DFT results

diamond (C), substitutional Cd dopant (CdC), charge state -2 / PBEsol (remark: from a small supercell, whose images affect the defect strongly) / d(Cd–C) for the 4 closest C atoms: 1.90 Å / radial force constant kr between Cd and each of its 4 nearest C neighbours: 26.9 eV/Å²